Calculated properties

Within r2SCAN meta-GGA, the indium gallium antimonide In₄GaSb₅ (space group #160) (remark: doubtful: two programs disagree under PBEsol) is found to have a lattice thermal conductivity in the c direction at 300 K of 10.31 W/m·K.